a-InGaZnO4 obtained at a quenching rate of 3 K ps⁻¹, O atom (bonded to 1 In and 2 Ga; 3.22 Å from the defect) at an O vacancy (charge 0; the missing O was bonded to 3 In; nearest metals In at 1.9 Å, In at 2.0 Å, In at 2.1 Å, Zn at 2.9 Å and Ga at 3.4 Å) | r²SCAN (remark: such values missed their lab check; a learned potential made the glass) | quadrupole coupling C_Q of ¹⁷O: 5.32 MHz | field-gradient asymmetry η: 0.56
In-Ga-Zn oxide (amorphous, 3:1:2 metal atomic ratio), O atom (bonded to 1 In and 3 Zn; 3.39 Å from the defect) at an O vacancy holding one H (charge +1; as H on metal; the missing O was bonded to 1 In, 1 Ga and 2 Zn; nearest metals Zn at 2.0 Å, Zn at 2.0 Å, In at 2.5 Å, Ga at 2.9 Å and Ga at 3.2 Å) | r²SCAN (remark: such values missed their lab check; a learned potential made the glass) | quadrupole coupling C_Q of ¹⁷O: 2.21 MHz | field-gradient asymmetry η: 0.65
amorphous In-Ga oxide (In:Ga = 3:1), O atom (bonded to 4 In; 3.74 Å from the defect) at interstitial H (charge -1; as H on metal; nearest metals Ga at 1.7 Å, In at 1.7 Å, Ga at 2.6 Å, In at 2.9 Å and In at 3.4 Å) | LAK on r2SCAN geometries (remark: such values missed their lab check; a learned potential made the glass; usually not the lowest form at this charge; includes a lasting rearrangement of the glass; the sign means little, as η is near 1) | quadrupole coupling C_Q of ¹⁷O: -1.43 MHz
amorphous indium-gallium oxide (2:1 In:Ga), O atom (bonded to 4 In; 3.82 Å from the defect) at interstitial H (charge -1; as a hydroxyl; nearest metals In at 2.5 Å, Ga at 2.5 Å, In at 2.6 Å, In at 2.6 Å and In at 2.9 Å) | r²SCAN (remark: such values missed their lab check; a learned potential made the glass; it may ionize in a larger cell; metals trap two of the electrons, and in HSE06 such forms are almost never as stable as charge +1; includes a lasting rearrangement of the glass) | quadrupole coupling C_Q of ¹⁷O: 2.81 MHz | field-gradient asymmetry η: 0.34
In-Ga-Zn oxide (amorphous, 1:2:1 metal atomic ratio), O atom (bonded to 3 Ga; 2.64 Å from the defect) at interstitial H (charge +1; as a hydroxyl; nearest metals Ga at 2.5 Å, Ga at 2.5 Å, In at 2.6 Å, Ga at 2.9 Å and Ga at 3.3 Å) | r²SCAN (remark: such values missed their lab check; a learned potential made the glass) | quadrupole coupling C_Q of ¹⁷O: 4.38 MHz | field-gradient asymmetry η: 0.48
amorphous indium-gallium oxide (1:1 In:Ga), O atom (bonded to 4 In; 3.61 Å from the defect) at interstitial H (charge +1; as a hydroxyl; nearest metals In at 2.6 Å, In at 2.7 Å, In at 2.7 Å, In at 3.0 Å and Ga at 3.0 Å) | r²SCAN (remark: such values missed their lab check; a learned potential made the glass; includes a lasting rearrangement of the glass) | quadrupole coupling C_Q of ¹⁷O: 2.67 MHz | field-gradient asymmetry η: 0.69
In-Ga-Zn oxide (amorphous, 1:1:2 metal atomic ratio), O atom (bonded to 2 In and 2 Zn; 3.16 Å from the defect) at an O vacancy holding one H (charge +1; as H on metal; the missing O was bonded to 1 In, 1 Ga and 1 Zn; nearest metals Ga at 1.6 Å, In at 2.1 Å, Zn at 2.4 Å, Zn at 3.2 Å and Zn at 3.3 Å) | LAK on r2SCAN geometries (remark: such values missed their lab check; a learned potential made the glass) | quadrupole coupling C_Q of ¹⁷O: 2.17 MHz
In-Ga-Zn oxide (amorphous, 4:1:1 metal atomic ratio), O atom (bonded to 3 In and 1 Ga; 3.94 Å from the defect) at interstitial H (charge +1; as a hydroxyl; nearest metals In at 2.7 Å, In at 2.8 Å, In at 2.9 Å, In at 3.0 Å and In at 3.1 Å) | r²SCAN (remark: such values missed their lab check; a learned potential made the glass; includes a lasting rearrangement of the glass) | quadrupole coupling C_Q of ¹⁷O: 3.50 MHz | field-gradient asymmetry η: 0.15
In-Ga-Zn oxide (amorphous, 5:1:3 metal atomic ratio), O atom (bonded to 4 In; 3.11 Å from the defect) at an O vacancy (charge 0; the missing O was bonded to 2 In and 1 Zn; nearest metals In at 1.4 Å, In at 2.1 Å, Zn at 2.2 Å, In at 3.2 Å and Zn at 3.3 Å) | LAK on r2SCAN geometries (remark: such values missed their lab check; a learned potential made the glass) | quadrupole coupling C_Q of ¹⁷O: 2.42 MHz
In2O3 in the amorphous state, O atom (bonded to 4 In at 2.08 to 2.39 Å), sample 4, generated by quenching, no defect introduced | r²SCAN (remark: such values missed their lab check; a learned potential made the glass) | quadrupole coupling C_Q of ¹⁷O: -0.87 MHz | field-gradient asymmetry η: 0.60
amorphous In-Ga-Zn oxide (In:Ga:Zn = 5:1:6), O atom (neighbours Ga at 1.86 Å (which has 4 O), Zn at 2.03 Å (3 O), In at 2.15 Å (6 O), Zn at 2.45 Å (5 O); 3.5 Å from the defect) at an O vacancy holding one H (charge -1; as H on metal; the missing O was bonded to 2 In and 2 Zn; nearest metals Zn at 1.8 Å, In at 2.0 Å, Zn at 2.3 Å, In at 2.7 Å and In at 3.7 Å) | HSE06 on r2SCAN geometries (remark: such values missed their lab check; a learned potential made the glass; it may ionize in a larger cell; metals trap two of the electrons, and in HSE06 such forms are almost never as stable as charge +1) | quadrupole coupling C_Q of ¹⁷O: 4.34 MHz | field-gradient asymmetry η: 0.74
In-Ga-Zn oxide (amorphous, 1:3:6 metal atomic ratio), O atom (bonded to 1 Ga and 3 Zn; 3.35 Å from the defect) at an O vacancy (charge +2; the missing O was bonded to 1 Ga and 3 Zn; nearest metals Zn at 1.9 Å, Zn at 2.4 Å, Ga at 2.8 Å, Zn at 3.0 Å and Zn at 3.1 Å) | LAK on r2SCAN geometries (remark: such values missed their lab check; a learned potential made the glass) | quadrupole coupling C_Q of ¹⁷O: 3.76 MHz